Pb$_2$Cd(BO$_3$)$_2$ (C2/m); r²SCAN with spin–orbit coupling; r2SCAN gap with SOC 2.69 eV
ordered Ba$_{0.5}$Ca$_{0.5}$Te$_2$ (P4/nbm); r²SCAN with spin–orbit coupling; r2SCAN gap with SOC 0.46 eV